We ran DFT-r2SCAN on an O atom (bonded to 1 Ga and 3 Zn at 1.90 to 2.07 Å) in non-crystalline InGaZnO₄ formed by cooling at 3 kelvin per picosecond (no defects, quench #2) (remark: such values missed their lab check; a learned potential made the glass) and found that its ¹⁷O quadrupole coupling C_Q (eQV_zz/h) is 3.22 MHz and its asymmetry ηQ of the quadrupole coupling tensor is 0.55.